harmonic transition-state theory on RPBE//rev-vdW-DF2 predicts that SiH3CH3* → SiH2CH3* + H* on F-precovered, Si-terminated Mo3Si(110) (17.7 F/nm²) (1.35 nm² cell) (remark: the surface itself rearranges; the layer rearranges into a higher form than its reference, and a lower one may exist) has a log10(s_r) at 300 °C, with s_r the reactive sticking coefficient without blocking by the layer of -32.4. HSE06 gives Ni on Mg's site in MgO in Fm-3m (net spin 1 μB at charge +1 and 2 μB at charge 0) (remark: such energies were too low in their lab check) an E_em for electron capture at q = +1 (vertical, if radiative) of 3.97 eV and a vertical hole photoionization energy of the defect in charge state +1 of 2.57 eV. r²SCAN+rVV10 predicts that a surface N atom (bonded to H and Al, and to Si of the adsorbate; accepting an H bond from N; level with the adsorbate-free surface's top heavy atom) beside the adsorbed product of the step N-H* + SiCl4 → N-SiCl3* + HCl on AlN(10-10) surface with every topmost Al capped by one NH2 and every topmost N by one H (coverage 1.08 per nm²) (remark: the product may have lower forms) has a N–H bond length of 1.02 Å, a N–Al bond length of 1.82 Å, a N–Si(ads) bond length of 1.71 Å and a r(H···A) as hydrogen-bond acceptor from N–H of 2.24 Å. r²SCAN ΔSCF gives a defect pair of S on a lattice site and S on a lattice site in diamond-cubic germanium (at the measured lattice, charge +2, atom: Ge with 1 S at 2.39 Å and 3 Ge at 2.43 to 2.47 Å, 2.4 Å from the defect) (remark: such values missed their lab check; one k-point can split like atoms by about 0.3 eV) a Ge 2p XPS chemical shift relative to the defect-free host of 0.92 eV, a Ge 2p initial-state CLS vs. defect-free bulk of 0.87 eV and a final-state contribution to the Ge 2p core-level shift relative to the perfect crystal of 0.05 eV. ωB97M-V/SMD//B3LYP-D4 predicts that the cleavage of the Sn–O bond by aqueous HF2⁻ in the SnF3-OSn(OH)3 cluster model of SnO2 (3 further explicit waters, etchant at 1 mol/L, a path on which the metal first binds the new group) (remark: this method missed its lab check; includes the metal's uptake of water; the metal may hold too few waters; forms with a further bridge, which can be much lower, were left out) has an E_el(product complex) − E_el(separated reactants) of -296.7 kJ/mol. r²SCAN predicts that tin dioxide (SnO2) in P42/mnm (rutile-type structure, in tension along [001], other stresses relaxed) has a Young's modulus E in the linear elastic regime of 330 GPa. r²SCAN gives N diffusion along the coincidence interface of Mo(110) with N-terminated wurtzite AlN(000-1) (matched at 6:5 surface cells, rotated by 19.5°, AlN strained by 1.4% and -0.6%) (remark: this method missed its lab check; an idealized interface) a substitutional N energy relative to the most stable N site there of 0.21 eV and a relative stability of the N interstitial (energy above the lowest-energy N state there) of 0.00 eV. HSE06 gives a defect pair of N incorporated on the O sublattice and Ti incorporated on the Hf sublattice in ordered Hf0.5Zr0.5O2 in Pc (polar orthorhombic phase, Hf and Zr in alternate (001) planes, charge 0, spin 1/2, on the O site with 2 Hf and 1 Zr at a mean 2.11 Å, about C1 symmetry, nucleus: O with 2 Zr at 2.03 to 2.15 Å and 1 Hf at 2.14 Å, 2.88 Å from the atom with the most spin) (remark: this charge is never the stable one) a PAW-sphere p spin population of the atom of 0.014 electrons. HSE06 gives Sc on Hf's site next to a vacancy of O in HfO2 in Pca21 (charge +2, spin 1/2, on the O site with 3 Hf at a mean 2.10 Å, about C1 symmetry, nucleus: Hf with 7 O at 2.03 to 2.24 Å, 2.24 Å from the atom with the most spin) (remark: the electron may be partly the host's own; the isotropic part lacks core polarization) an isotropic component of the ¹⁷⁷Hf hyperfine tensor of -15.7 MHz and a dipolar ¹⁷⁷Hf hyperfine coupling constant T (A∥ = a_iso + 2T) of -0.66 MHz. rev-vdW-DF2 on r²SCAN+rVV10 geometries predicts that one He atom in GeSe in the amorphous state (remark: not checked against measurements; a learned potential made the glass) has a solution energy E_sol at the lowest-energy site (gas-phase reference, negative = bound, median over 5 simulation cells) of 0.07 eV. PBEsol predicts that a single Cl atom adsorbed on monolayer MoSe2 (remark: the same calculation in r2SCAN+rVV10 missed its lab check on barriers) has a hopping barrier along the easiest diffusion direction of 0.115 eV. RPBE on rescaled r²SCAN geometries gives the F-H complex (off-center substitutional F at the Ru site, interstitial H) in ruthenium (Ru) in P63/mmc (96-site supercell, 2.05 Å apart, sharing no host neighbours, F beside 3 Ru, H beside 3 Ru) (remark: not checked against measurements; may include binding to the vacancy beside F; the interaction reaches far, so further shells and periodic images may matter) an E_bind (> 0 attractive, < 0 repulsive) of 0.402 eV. PBEsol predicts that the band of the rock of CH3 bonded to Si (mixed with the antisymmetric Si-C stretch of CH3 bonded to Si; the 2nd highest in wavenumber of 3 such; 2 modes per cell) at the reacting site before the step O-SiMe3* + AlMe2(OiPr) → O-AlMe(OiPr)* + SiMe4 (earlier: SiMe3(NMe2) binds at O-H and loses NMe2 as HNMe2) on α-cristobalite SiO2(101) with 4.9 single silanols per nm² (1.6 nm² cell) (remark: such values missed their lab check in r2SCAN+rVV10) has an ω_harm (intensity-weighted mean) of 740 cm-1. HSE06 gives N on O's site with added H near the interface of amorphous Al2O3 on amorphous InGa3Zn2O8 (6.3 Å into the amorphous InGa3Zn2O8 from interface 1) (remark: one site in one model; the passivant doesn't stay bonded at the defect) a net spin magnetic moment in charge state +5 of 1 μB and a largest atomic Hirshfeld spin population, on N, charge state +5 of 0.49 μB. PBEsol gives a defect pair of C incorporated on the S sublattice and C incorporated on the S sublattice in 2H-tungsten disulfide in P63/mmc (2H polytype, at the measured lattice, charge -2, D3h symmetry) a bond length r(C–C) in the defect center of 1.708 Å. r²SCAN predicts that an In atom (bonded to 5 O and 1 H; to 6 O without the defect; 1.97 Å from the defect) at an O vacancy with one H 3.6 Å away (charge -1; as H on metal; the missing O was bonded to 3 In; the metals nearest to the vacant site are Ga at 1.7 Å, In at 1.7 Å, In at 2.3 Å, In at 3.1 Å and In at 3.1 Å) in amorphous In-Ga-Zn-O (In:Ga:Zn = 3:1:1) (remark: such values missed their lab check, which had only other elements; a learned potential made the glass; it may ionize in a larger cell; metals trap two of the electrons, and in HSE06 such forms are almost never as stable as charge +1) has an indium-115 quadrupolar coupling C_Q of -265 MHz and an asymmetry parameter of the nuclear quadrupole interaction of 0.82. r²SCAN+rVV10//rev-vdW-DF2 gives CH3CH2I adsorbed on Rh(111) precovered with 2.5 Me-amd per nm² (1.57 nm² cell, Me-amd: N,N'-dimethylacetamidinate) (remark: the same calculation in rev-vdW-DF2 missed its lab check on clean surfaces; the slab's lower magnetic state isn't used) an E_ad (negative = bound) of -1.24 eV. DD-RSH-CAM gives Cu incorporated on the Ga sublattice in ordered Ga0.25Al0.75P in P-43m (an ordered alloy) (remark: this method missed its lab check on levels) a ZPL energy for hole capture by the -2 charge state of 1.84 eV, a d_FC (hole capture, initial charge state -2) of 0.19 eV, a mean phonon energy ħω for hole capture at q = -2 of 38 meV, a S (Huang–Rhys, lower bound) for h⁺ capture at q = -2 of 5.0, a classical hole capture barrier from the configuration coordinate diagram (initial charge -2) of 3.59 eV and an E_em (radiative h⁺ capture, initial charge -2) of 1.65 eV. PBEsol ΔSCF on HSE06 geometries predicts that an N atom (bonded to 1 H at 1.01 Å and 3 Ga at 1.94 to 2.02 Å; bonded to the added H; 1.5 Å into the GaN from the interface at the Ga face (0001) of GaN) at interstitial H (charge +1; 1.3 Å into the GaN from the interface at the Ga face (0001) of GaN) in a stack of Al2O3 layer on the (0001) surface of GaN (remark: atoms' shifts narrowly missed their lab check; one small model of the interface; the glass has partly ordered) has a N 1s BE shift (reference: mean line position inside defect-free GaN) of 1.18 eV, a N 1s core-level shift in the initial-state approximation, relative to the average for atoms inside the GaN in the absence of the defect of 0.77 eV and a final-state contribution to the N 1s binding-energy shift relative to the mean line inside defect-free GaN of 0.41 eV. RPBE//r²SCAN+rVV10 predicts that the reaction Cd* + F* + HNMe2(g) → Cd(NMe2)* + HF(g) at a top Cd atom (originally bonded to 7 F) on CdF2(111) (1.50 nm² cell) (remark: not checked against measurements; a state may be metastable) has a reaction energy of the ligand uptake step of 1.46 eV. HSE06 on r²SCAN geometries predicts that an O atom (bonded to 3 In; 2.51 Å from the defect) at an O vacancy (charge +2; the missing O was bonded to 3 In and 1 Zn; nearest metals Zn at 2.0 Å, In at 2.4 Å, In at 2.5 Å, In at 2.6 Å and In at 3.3 Å) in In-Zn-O in the amorphous phase (In:Zn at. ratio 2:1) (remark: such values missed their lab check; a learned potential made the glass; the sign means little, as η is near 1) has a C_Q(¹⁷O) of 4.06 MHz. optB86b-vdW on r²SCAN geometries gives Al diffusing by the vacancy mechanism in rhodium silicide (RhSi) in Pnma (on Si's site, paired with a vacancy of Si, axes b < a < c) (remark: not checked against measurements) an E_b(solute–vacancy), with E_b > 0 for attraction of 0.06 eV. r²SCAN with semicore states predicts that an In atom (bonded to 5 O at 2.04 to 2.20 Å) in amorphous In-Ga-Zn-O (In:Ga:Zn = 2:1:2) (defect-free, quenched sample 6) (remark: such values missed their lab check, which had only other elements; a learned potential made the glass) has an indium-115 quadrupolar coupling C_Q of 272 MHz. PBEsol predicts that oxygen-deficient tetragonal Hf0.5Zr0.5O2 (P42/nmc), 1.56% of O sites vacant with no charge compensation (clamped to the polar phase's (111) plane at 0% biaxial strain, in its own lowest orientation, one quasi-random Hf16Zr16O63 cell) (remark: the same calculation in r2SCAN+rVV10 missed its lab check) has a relative energy with respect to the ferroelectric Pca2_1 film of 49.7 meV per formula unit. DD-PBE0 predicts that H interstitial in amorphous In-Ga-Sn-O (In:Ga:Sn = 4:1:1) (155-atom sample no. 6, Fermi level at the conduction band minimum, against ½H2) (remark: a learned potential made the glass; not checked against measurements) has a formation energy E^f[X^q] of the lowest-energy site, q = +1 of -1.38 eV and a defect formation energy at the lowest-energy site (q = -1, only the hydride counted for q = -1) of 0.82 eV. PBEsol gives a freestanding NW (wire axis ∥ [100], D = 1 nm) of cobalt (Co) in Fm-3m (26 atoms per repeat) (remark: this method missed its lab check on elements' work functions) a Φ of 4.37 eV. RPBE gives 3-atom Re nucleus on an Al(111) substrate (lowest form found, unreacted with the surface) (remark: the same calculation in r2SCAN+rVV10 missed its lab check; rests on an intact structure that is metastable against reacting with the surface) a binding energy per atom relative to isolated adatoms (positive = bound) of 1.02 eV, a reaction energy for cluster(N) → cluster(N−1) + isolated adatom, all adsorbed of 1.53 eV, an E_f/atom, referenced to the bulk metal of 2.17 eV and an E_b/n relative to isolated gas-phase atoms (positive = bound) of 4.87 eV. r²SCAN gives aluminum phosphide (AlP) in F-43m (in tension along [110], other stresses relaxed) a minimum eigenvalue of the acoustic tensor at 22.5% tensile strain of 7.4 GPa. r²SCAN+rVV10//rev-vdW-DF2 predicts that atomic H adsorbed on Al-terminated Al3Ta(110) precovered with 3.6 N(CH3)2 per nm² (1.4 nm² cell) (remark: the same calculation in rev-vdW-DF2 missed its lab check on clean surfaces) has an E_form (ref. H2(g)) of -0.39 eV and an adsorption energy relative to that on the clean surface (positive = destabilized) of -0.44 eV. r²SCAN+rVV10 gives a top Pd atom (originally bonded to 4 Cl) carrying 2 PMe3 on α-PdCl2, (110) surface (1.55 nm² cell) (remark: a state may be metastable) a Bader charge of the Pd atom of 0.30 e, a total net charge on the ligands (Bader) of 1.04 e, a Δz of the Pd atom (positive outward) of 1.60 Å, a shortest surface bond of the Pd atom of 2.43 Å and a number of bonds anchoring the palladium atom to the surface that remain of 2. HSE06 on r²SCAN geometries predicts that the nearest metal to an H on metal at an O vacancy holding one H (charge -1; with two electrons trapped on metals) in amorphous In-Ga-Zn oxide (In:Ga:Zn = 1:2:1) (remark: such values missed their lab check; a learned potential made the glass; some sites may ionize in a larger cell; some sites aren't minima in HSE06; some sites include a lasting rearrangement of the glass; most sites are probably less stable than at charge +1) has a magnitude of the ⁷¹Ga quadrupole coupling constant C_Q, averaged over 15 sites where the metal is Ga of 20.1 MHz, a ⁷¹Ga nuclear quadrupole coupling constant C_Q (smallest absolute value, 15 sites with Ga in that position) of 8.1 MHz, a max abs(C_Q) of ⁷¹Ga for 15 sites with Ga as that atom of 35.1 MHz, a 1σ width of the distribution of ⁷¹Ga quadrupolar coupling magnitudes C_Q over 15 sites where that atom is gallium of 7.6 MHz, a mean ⁷¹Ga quadrupolar coupling strength C_Q (magnitude) over 9 sites bonded to 3 O and 1 H of 21.9 MHz and a mean ⁷¹Ga quadrupolar coupling strength C_Q (magnitude) over 6 sites bonded to 4 O and 1 H of 17.3 MHz. HSE06 on r²SCAN geometries predicts that an O atom (bonded to 1 In and 2 Ga; 3.58 Å from the defect) at an O vacancy holding two H (charge +2; as one H on metal and a hydroxyl; the missing O was bonded to 3 In and 1 Ga; nearest metals In at 2.0 Å, In at 2.2 Å, Ga at 2.4 Å, In at 2.8 Å and In at 3.8 Å) in In-Ga-O in the amorphous phase (In:Ga at. ratio 1:1) (remark: such values missed their lab check; a learned potential made the glass) has a C_Q(¹⁷O) of 5.20 MHz.